Calculated properties

compound & system & functional & remark & bond length averaged over the stretching bonds [angstrom] & axial component of the bond's Cartesian interatomic force constant [eV/Å²] & relative contribution of the named vibration to the band [%] \\
\hline
hydroxylated α-cristobalite SiO2(101) (single silanols, 4.9 OH/nm²) & band of the Si-O stretch of O bonded to Si and Zn (one mode per cell) at the reacting site after the step Zn-O-H* + Hf(NMe2)4 → Zn-O-Hf(NMe2)3* + HNMe2 (earlier: ZnMe2 binds at O-H and loses Me as CH4, then H2O replaces the grafted group's Me with OH, releasing CH4), computational cell 1.6 nm² in area & r2SCAN+rVV10 & the product may have lower forms & 1.580 & 34.1 & 78 \\